Calculated properties

gaseous SbS2 (name: antimony disulfide) was studied in ωB97M-V without VV10//ωB97X-D3(BJ), where its dipole moment equals 1.76 D.

Within r²SCAN+rVV10, the reaction SiH(NMe2)3 → Si(NMe2)3* + H* (SiH(NMe2)3 = tris(dimethylamino)silane) at a full inhibitor layer of (dimethylamino)trimethylsilane (bound by SiMe3(NMe2) → SiC5H14N* + ½ H2; 1.9 per nm²) on clean Ru(0001) surface (A = 1.57 nm² per cell) (remark: not checked against measurements; the inhibitors move aside, over an unknown barrier) is found to have a reaction energy (from the separated reactants to the adsorbed products) of -1.42 eV.

The band of the rock of CH3 bonded to Si (the 2nd highest in wavenumber of 3 such; one mode per cell) at the reacting site after the step O-H* + SiMe3Cl → O-SiMe2Cl* + CH4 on amorphous SiO$_2$ with a surface OH density of 4.1 nm⁻² (in-plane cell area of 1.5 nm²) was studied in GGA-PBEsol (remark: not checked against measurements; one small patch, and a learned potential made the glass; the product may have lower forms), where its infrared intensity (per cell, field normal to the surface) equals 0.2 km/mol.

Within optB88-vdW//rev-vdW-DF2, SiCl adsorbed on Cu(111) (in-plane cell area 0.9 nm²) is found to have a mean formation energy per adsorbate (1.1 per nm², against SiH4(g), HCl(g) and H2(g)) of -0.98 eV, a mean formation energy per adsorbate (3.3 per nm², against SiH4(g), HCl(g) and H2(g)) of -1.24 eV, a mean formation energy per adsorbate (4.4 per nm², against SiH4(g), HCl(g) and H2(g)) of -1.27 eV, a mean formation energy per adsorbate (5.5 per nm², against SiH4(g), HCl(g) and H2(g)) of -1.28 eV, a mean formation energy per adsorbate (6.7 per nm², against SiH4(g), HCl(g) and H2(g)) of -1.25 eV and a mean formation energy per adsorbate (10.0 per nm², against SiH4(g), HCl(g) and H2(g)) of -1.04 eV.

Within rev-vdW-DF2 with spin-orbit coupling, AbA-BcB-CbC-BcB-stacked 4-layer WSe$_2$ (stacking listed bottom to top, anions in uppercase) (remark: not checked against measurements) is found to have a valence band maximum relative to the vacuum above (at Γ) of -5.056 eV, a share of the valence band maximum on layer 1 from the bottom of 8 %, a share of the valence band maximum on layer 2 from the bottom of 39 %, a share of the valence band maximum on layer 3 from the bottom of 42 %, a share of the valence band maximum on layer 4 from the bottom of 11 % and a conduction band minimum relative to the vacuum above (at 0.56 of the way from Γ to K) of -4.085 eV.

Within r²SCAN+rVV10, one CO2 molecule in p-OSG (SiCOH) with 2 CH3 per 3 Si (cell composition Si$_{27}$C$_{18}$O$_{45}$H$_{54}$) (energetically preferred site in one glass model, centered 2.64 Å from the nearest atom of the unperturbed network, closest approach O–H at 2.58 Å, guest at rest) (remark: the glass is a bond-switching model) is found to have a Bader charge of the molecule of -0.03 e, a longest bond length in the molecule of 1.169 Å, a largest displacement of an atom of the glass of 0.23 Å and a strain energy of the glass of 0.02 eV.

an adlayer of atomic C on Si-terminated C49-TiSi2(021) (axes a < c < b) (1.36 nm² cell) was studied in optB88-vdW//rev-vdW-DF2 (remark: not checked against measurements; the surface itself rearranges), where its mean formation energy per adsorbate (9.6 per nm², against CH4(g) and H2(g)) equals 1.85 eV and its mean formation energy per adsorbate (11.1 per nm², against CH4(g) and H2(g)) equals 1.92 eV.

Within r²SCAN+rVV10, a Cl atom (bonded to W, and to Ru of the surface; one of 2 alike) of intact adsorbed WCl6 on pristine RuAl(110) (coverage 1.00 × 10¹⁴ cm⁻²) (remark: at best metastable, as a reacted form is lower) is found to have a bond length Cl-W of 2.38 Å, a bond length Cl-Ru (to the surface) of 2.40 Å and a height above the adsorbate-free surface's top heavy atom of 2.5 Å.

Within rev-vdW-DF2//r²SCAN+rVV10, SiMe3(NHSiMe3) adsorbed on hydroxylated monoclinic HfO2(-111), with 2.3 terminal OH and 2.3 bridging OH per nm² (intact molecule, surface coverage 0.76 nm^-2) (remark: not checked against measurements) is found to have an adsorption energy (negative if bound) of -1.00 eV.

Within r²SCAN + T-matrix and Boltzmann transport, Ru on C's site in C (space group Fd-3m) (neutral, 1e20 defects/cm³) (remark: this method missed its lab check) is found to have a lattice thermal conductivity at 200 K of 734 W/(m K), a lattice thermal conductivity at 400 K of 494 W/(m K) and a lattice thermal conductivity at 600 K of 436 W/(m K).

the gas-phase oxidative addition Pt(CH3)2(cod) + CH4 → PtH(CH3)3(cod) (cod: 1,5-cyclooctadiene) was studied in transition-state theory with Eckart tunneling on PW6B95-D3(BJ)//ωB97X-D3(BJ) (remark: the same calculation in ωB97M-V missed its lab check on rates; may be far slower at low pressure), where its log10 of the rate constant in cm³ molecule⁻¹ s⁻¹ (100 °C, high-pressure limit) equals -44.2, its log10 of the rate constant in cm³ molecule⁻¹ s⁻¹ (200 °C, high-pressure limit) equals -37.7, its log10 of the rate constant in cm³ molecule⁻¹ s⁻¹ (300 °C, high-pressure limit) equals -33.4 and its log10 of the rate constant in cm³ molecule⁻¹ s⁻¹ (400 °C, high-pressure limit) equals -30.4.

Within transition-state theory on optB88-vdW//r²SCAN+rVV10, MoCl5 adsorbed on a full inhibitor layer of 1,3-dimethylimidazol-2-ylidene (bound by IMe → C5H7N2* + ½ H2; 2.6 per nm²) on clean Mo(110) surface (A = 1.54 nm² per cell) (remark: not checked against measurements; with estimated vibrations) is found to have a Arrhenius activation energy of molecular desorption (400 °C) of 2.88 eV, a log10 of the rate constant of molecular desorption in s⁻¹ (250 °C) of -9.8, a log10 of the rate constant of molecular desorption in s⁻¹ (400 °C) of -3.5 and a log10 of the rate constant of molecular desorption in s⁻¹ (550 °C) of 0.4.